compound, symmetry, system, functional, remark, result, measured
ZrVSe4, P21, "neutral Zr-on-V antisite, 24-atom cell", DFT-PBEsol, -, density of states within about 0.4 eV of the Fermi level 0.367 states/eV per atom; spin polarisation near the Fermi level 58.68 %; net spin moment of the cell 3.117 μB; largest spin moment on one atom 1.162 μB, -
RuIrCu2Al8, P422, -, rev-vdW-DF2, -, density of states within about 0.4 eV of the Fermi level 0.437 states/eV per atom, -
Fe3O4, Fd-3m, -, optB86b-vdW, "doubtful: the cells may be in different spin or electronic states, so their differences needn't come from the stated change", density of states within about 0.4 eV of the Fermi level 0.861 states/eV per atom; spin polarisation near the Fermi level -91.57 %; largest spin moment on one atom 3.390 μB, "ordered moment = 3.82 μB (single crystal, for Fe, 298 K, A (tetrahedral) site, 1.2% Ti, room temperature uncertain)"
Zr5AgIn3, No. 193, -, DFT-HSE06, -, density of states within about 0.4 eV of the Fermi level 0.681 states/eV per atom, -
Mg3VRh4, R-3m, "Au substituting for Rh (next to 7 Mg, 6 Rh and 1 V), 1 in 16", DFT-r2SCAN, -, density of states within about 0.4 eV of the Fermi level 0.421 states/eV per atom, -
FeSi-type PtAl, -, -, r2SCAN+SOC, -, density of states within about 0.4 eV of the Fermi level 0.213 states/eV per atom, -
Ta2Nb5V5, P2/m, -, DFT (LDA), -, density of states within about 0.4 eV of the Fermi level 1.508 states/eV per atom, -
Ba2Ag3ZnAl4, No. 115, "neutral zinc monovacancy, 40-site supercell", r2SCAN+SOC, -, density of states within about 0.4 eV of the Fermi level 0.584 states/eV per atom, -
Mg3Y3PdCuAl, P3, -, optPBE-vdW, -, density of states within about 0.4 eV of the Fermi level 0.751 states/eV per atom, -
CaMn7O12, No. 204, "fluorine substitutional on oxygen, 8.33% F doping", r2SCAN+rVV10, not the ground state, density of states within about 0.4 eV of the Fermi level 0.159 states/eV per atom; spin polarisation near the Fermi level 99.85 %; net spin moment of the cell 28 μB; largest spin moment on one atom 3.591 μB, -
LaRhAl4Si2, P4/mmm, "neutral C interstitial, 32-atom cell", DFT-r2SCAN, -, density of states within about 0.4 eV of the Fermi level 0.258 states/eV per atom, -
W2MoSiC4, No. 156, "germanium substitutional on carbon (next to 3 Mo and 1 W), site fraction 1/16", DFT-r2SCAN, -, density of states within about 0.4 eV of the Fermi level 0.431 states/eV per atom, -
CrNi14Ga, P4/mmm, "neutral Ni vacancy (site 2 of 5), 32-atom cell", GAM, -, density of states within about 0.4 eV of the Fermi level 1.367 states/eV per atom; spin polarisation near the Fermi level -44.30 %; net spin moment of the cell 18.97 μB; largest spin moment on one atom 2.622 μB, -
Ti9ZnIn2, No. 123, "neutral zinc-on-indium antisite defect, 24-site supercell", DFT-HSE06, -, density of states within about 0.4 eV of the Fermi level 0.840 states/eV per atom, -
In3GaB4As6Sb2, No. 1, -, DFT-r2SCAN, -, density of states within about 0.4 eV of the Fermi level 0.095 states/eV per atom; energy of mixing from In2B2As3Sb and Ga2B2As3Sb in the Cm structure 1.332 meV/atom, -
Mg3Hf2TiPd6, No. 65, -, optB86b-vdW, -, density of states within about 0.4 eV of the Fermi level 0.751 states/eV per atom, -